Within SevenNet-l3i5 (machine-learned potential), the Ca-Pd-Ag compound CaPdAg$_4$ (space group #216) is found to have a G$_{Hill}$ of 25.38 GPa, a polycrystalline Young's modulus (Hill) of 68.25 GPa, an elastic stiffness coefficient c$_{11}$ of 99.95 GPa, an elastic stiffness coefficient c$_{12}$ of 59.64 GPa, an elastic stiffness coefficient c$_{44}$ of 29.62 GPa and a Voigt-Reuss-Hill Poisson ratio ν$_{VRH}$ of 0.344.
BaSr$_2$CaSe$_4$ (barium strontium calcium selenide) (space group #10) was studied in PET-MAD-S 1.6+D3(BJ) (machine-learned potential), where its G$_{Hill}$ equals 30.38 GPa, its polycrystalline Young's modulus (Hill) equals 74.73 GPa, its Voigt-Reuss-Hill Poisson ratio ν$_{VRH}$ equals 0.230, its longitudinal wave speed c$_L$ in a polycrystal equals 4.370 km s⁻¹, its polycrystalline transverse sound velocity equals 2.588 km s⁻¹ and its θ$_D$ from the mean sound velocity equals 272.9 K.
Within PET-OMat-S (machine-learned potential), the Ba-La-Ca-Pt compound BaLaCa$_2$Pt (space group #123) is found to have a G$_{Hill}$ of 12.81 GPa, a polycrystalline Young's modulus (Hill) of 33.38 GPa, an elastic stiffness coefficient c$_{11}$ of 44.95 GPa, an elastic stiffness coefficient c$_{12}$ of 15.19 GPa, an elastic stiffness coefficient c$_{13}$ of 17.30 GPa and an elastic stiffness coefficient c$_{33}$ of 69.81 GPa.
Within PET-MAD-S 1.6 (machine-learned potential), CaPb$_4$S$_5$ (calcium lead sulfide) (space group #71) is found to have a G$_{Hill}$ of 28.44 GPa, a polycrystalline Young's modulus (Hill) of 72.90 GPa, a Voigt-Reuss-Hill Poisson ratio ν$_{VRH}$ of 0.282, a longitudinal wave speed c$_L$ in a polycrystal of 3.787 km s⁻¹, a polycrystalline transverse sound velocity of 2.087 km s⁻¹ and a θ$_D$ from the mean sound velocity of 233.2 K.
Cd$_2$Zn$_3$S$_2$Se$_3$ (space group #160) was studied in PET-OMAD-S (machine-learned potential), where its G$_{Hill}$ equals 22.85 GPa, its polycrystalline Young's modulus (Hill) equals 60.91 GPa, its elastic stiffness coefficient c$_{11}$ equals 94.30 GPa, its elastic stiffness coefficient c$_{12}$ equals 43.71 GPa, its elastic stiffness coefficient c$_{13}$ equals 40.01 GPa and its elastic stiffness coefficient c$_{33}$ equals 111.6 GPa.
Within SevenNet-0 (machine-learned potential), K$_2$TaNb$_5$O$_{16}$ (potassium tantalum niobium oxide) (space group #1) is found to have a G$_{Hill}$ of 44.01 GPa, a polycrystalline Young's modulus (Hill) of 111.8 GPa, a Voigt-Reuss-Hill Poisson ratio ν$_{VRH}$ of 0.270, a longitudinal wave speed c$_L$ in a polycrystal of 5.323 km s⁻¹, a polycrystalline transverse sound velocity of 2.988 km s⁻¹ and a θ$_D$ from the mean sound velocity of 413.2 K.
Within DFT (PBEsol), the Cu-Hg-Al compound Cu$_3$HgAl$_8$ (space group #221) is found to have a G$_{Hill}$ of 41.95 GPa, a polycrystalline Young's modulus (Hill) of 109.9 GPa, a Voigt-Reuss-Hill Poisson ratio ν$_{VRH}$ of 0.310, a longitudinal wave speed c$_L$ in a polycrystal of 5.501 km s⁻¹, a polycrystalline transverse sound velocity of 2.885 km s⁻¹ and a θ$_D$ from the mean sound velocity of 376.1 K.
Within DFT (PBEsol), ordered Sc$_{0.4}$Al$_{0.6}$N (space group #44) is found to have a G$_{Hill}$ of 67.32 GPa, a polycrystalline Young's modulus (Hill) of 178.2 GPa, a Voigt-Reuss-Hill Poisson ratio ν$_{VRH}$ of 0.324, a longitudinal wave speed c$_L$ in a polycrystal of 8.738 km s⁻¹ and a polycrystalline transverse sound velocity of 4.463 km s⁻¹.
Within rVV10, ordered In$_{0.5}$Ga$_{1.5}$Te$_5$ (space group #8) is found to have a G$_{Hill}$ of 10.84 GPa, a polycrystalline Young's modulus (Hill) of 27.86 GPa, a highest phonon frequency at q = 0 for the cell used in the calculation of 224.2 cm-1, a formation energy referenced to the Cc phases of In$_2$Te$_5$ and Ga$_2$Te$_5$ of 4.508 meV atom⁻¹ and a Voigt-Reuss-Hill Poisson ratio ν$_{VRH}$ of 0.285.
Within DFT (PBEsol), Hg$_6$S$_3$Se$_2$Te (space group #156) is found to have a G$_{Hill}$ of 13.89 GPa, a polycrystalline Young's modulus (Hill) of 38.27 GPa, an elastic stiffness coefficient c$_{11}$ of 71.52 GPa, an elastic stiffness coefficient c$_{12}$ of 45.37 GPa, an elastic stiffness coefficient c$_{13}$ of 38.06 GPa and an elastic stiffness coefficient c$_{33}$ of 84.86 GPa.
Within PET-OMAD-S (machine-learned potential), the Zn-In-Al compound ZnInAl$_3$ (space group #8) (remark: doubtful) is found to have a G$_{Hill}$ of 20.21 GPa, a polycrystalline Young's modulus (Hill) of 54.63 GPa, a Voigt-Reuss-Hill Poisson ratio ν$_{VRH}$ of 0.351, a longitudinal wave speed c$_L$ in a polycrystal of 4.408 km s⁻¹, a polycrystalline transverse sound velocity of 2.111 km s⁻¹ and a θ$_D$ from the mean sound velocity of 264.3 K.
Mg$_2$SrWO$_6$ (magnesium strontium tungsten oxide) (space group #12) was studied in PET-MAD-S 1.6 (machine-learned potential), where its G$_{Hill}$ equals 56.48 GPa, its polycrystalline Young's modulus (Hill) equals 148.2 GPa, its Voigt-Reuss-Hill Poisson ratio ν$_{VRH}$ equals 0.312, its longitudinal wave speed c$_L$ in a polycrystal equals 6.300 km s⁻¹, its polycrystalline transverse sound velocity equals 3.290 km s⁻¹ and its θ$_D$ from the mean sound velocity equals 463.2 K.
Within rVV10, WTiS$_2$Se$_2$ (space group #160) is found to have a G$_{Hill}$ of 25.78 GPa, a polycrystalline Young's modulus (Hill) of 65.80 GPa, an elastic stiffness coefficient c$_{11}$ of 160.1 GPa, an elastic stiffness coefficient c$_{12}$ of 48.69 GPa, an elastic stiffness coefficient c$_{13}$ of 14.44 GPa and an elastic stiffness coefficient c$_{33}$ of 49.34 GPa.
Within DFT (PBEsol), K$_2$GaF$_5$ (potassium gallium fluoride) (space group #123) is found to have a G$_{Hill}$ of 11.70 GPa, a polycrystalline Young's modulus (Hill) of 30.47 GPa, an elastic stiffness coefficient c$_{11}$ of 42.89 GPa, an elastic stiffness coefficient c$_{12}$ of 4.97 GPa and an elastic stiffness coefficient c$_{13}$ of 12.56 GPa.
Within PET-OMat-S (machine-learned potential), the Pt-Ag compound Pt$_8$Ag (space group #139) is found to have a G$_{Hill}$ of 52.08 GPa, a polycrystalline Young's modulus (Hill) of 145.0 GPa, an elastic stiffness coefficient c$_{11}$ of 304.8 GPa, an elastic stiffness coefficient c$_{12}$ of 164.5 GPa, an elastic stiffness coefficient c$_{13}$ of 202.8 GPa and an elastic stiffness coefficient c$_{33}$ of 263.4 GPa.
YMgRh$_2$Ge$_2$ (yttrium magnesium rhodium germanide) (space group #164) was studied in PET-OMat-S (machine-learned potential), where its G$_{Hill}$ equals 55.19 GPa, its polycrystalline Young's modulus (Hill) equals 141.5 GPa, its elastic stiffness coefficient c$_{11}$ equals 209.6 GPa, its elastic stiffness coefficient c$_{12}$ equals 86.03 GPa, its elastic stiffness coefficient c$_{13}$ equals 58.18 GPa and its elastic stiffness coefficient c$_{33}$ equals 163.8 GPa.
Within SevenNet-l3i5 (machine-learned potential), Hf8TeSeS2 (space group Imm2, orthorhombic) is found to have a G$_{Hill}$ of 51.57 GPa, a polycrystalline Young's modulus (Hill) of 133.7 GPa, a highest phonon frequency at q = 0 for the cell used in the calculation of 324.8 cm-1, a formation energy referenced to the P$\bar{6}$m2 phases of Hf$_4$SeS and Hf$_4$TeS of 14.76 meV atom⁻¹, a Voigt-Reuss-Hill Poisson ratio ν$_{VRH}$ of 0.296 and a longitudinal wave speed c$_L$ in a polycrystal of 3.991 km s⁻¹.
Within rVV10, Sb$_2$SSe$_2$ (space group #12) is found to have a G$_{Hill}$ of 16.32 GPa, a polycrystalline Young's modulus (Hill) of 40.98 GPa, a highest phonon frequency at q = 0 for the cell used in the calculation of 238.8 cm-1 and a Voigt-Reuss-Hill Poisson ratio ν$_{VRH}$ of 0.255.
Within PET-OMat-S (machine-learned potential), Cu$_2$CaSnSe$_3$S (space group #8) is found to have a G$_{Hill}$ of 12.37 GPa, a polycrystalline Young's modulus (Hill) of 34.21 GPa, a Voigt-Reuss-Hill Poisson ratio ν$_{VRH}$ of 0.384, a longitudinal wave speed c$_L$ in a polycrystal of 3.797 km s⁻¹, a polycrystalline transverse sound velocity of 1.651 km s⁻¹ and a θ$_D$ from the mean sound velocity of 188.9 K.
Within r2SCAN meta-GGA, PtS (space group P42/mmc) is found to have a G$_{Hill}$ of 35.57 GPa, a polycrystalline Young's modulus (Hill) of 98.63 GPa, an elastic stiffness coefficient c$_{11}$ of 215.1 GPa, an elastic stiffness coefficient c$_{12}$ of 58.34 GPa and an elastic stiffness coefficient c$_{13}$ of 128.1 GPa.
BiSbS$_2$Br$_2$ (space group #2) was studied in HSE06+D3(BJ), where its G$_{Hill}$ equals 16.72 GPa, its polycrystalline Young's modulus (Hill) equals 41.31 GPa, its highest phonon frequency at q = 0 for the cell used in the calculation equals 336.1 cm-1, its formation energy referenced to the C2/m phases of SbSBr and BiSBr equals -9.451 meV atom⁻¹ and its Voigt-Reuss-Hill Poisson ratio ν$_{VRH}$ equals 0.235.
half-Heusler ScPtSb (space group #216) was studied in DFT (PBEsol), where its G$_{Hill}$ equals 59.10 GPa, its polycrystalline Young's modulus (Hill) equals 153.3 GPa, its elastic stiffness coefficient c$_{11}$ equals 190.3 GPa, its elastic stiffness coefficient c$_{12}$ equals 93.39 GPa, its elastic stiffness coefficient c$_{44}$ equals 67.50 GPa and its highest phonon frequency at q = 0 for the cell used in the calculation equals 257.9 cm-1.
Cu$_2$ZnSnSe$_3$Te (space group #8) was studied in PET-MAD-S 1.6 (machine-learned potential), where its G$_{Hill}$ equals 23.84 GPa, its polycrystalline Young's modulus (Hill) equals 62.81 GPa, its Voigt-Reuss-Hill Poisson ratio ν$_{VRH}$ equals 0.317, its longitudinal wave speed c$_L$ in a polycrystal equals 3.943 km s⁻¹, its polycrystalline transverse sound velocity equals 2.041 km s⁻¹ and its θ$_D$ from the mean sound velocity equals 234.2 K.
Within PET-OMAD-S (machine-learned potential), Cu$_2$AgVTe$_4$ (copper silver vanadium telluride) (space group #111) is found to have a G$_{Hill}$ of 12.15 GPa, a polycrystalline Young's modulus (Hill) of 31.33 GPa, a highest phonon frequency at q = 0 for the cell used in the calculation of 278.2 cm-1, a Voigt-Reuss-Hill Poisson ratio ν$_{VRH}$ of 0.289, a longitudinal wave speed c$_L$ in a polycrystal of 2.569 km s⁻¹ and a polycrystalline transverse sound velocity of 1.399 km s⁻¹.